Task: estimate the the RPA on a second structure type (on r²SCAN's orbitals) result for MgPo [F-43m] (type: rock salt).
Answer: relative energy ΔE of the NaCl-type structure (RPA) 45 meV per atom and absolute RPA energy difference from the rock-salt structure 45 meV per atom

Q: What does the RPA on a second structure type (on r²SCAN's orbitals) give for the manganese telluride MnTe [F-43m] (type: rock salt)?
A: The relative energy ΔE of the NaCl-type structure (RPA) is 5 meV per atom and the absolute RPA energy difference from the rock-salt structure is 5 meV per atom.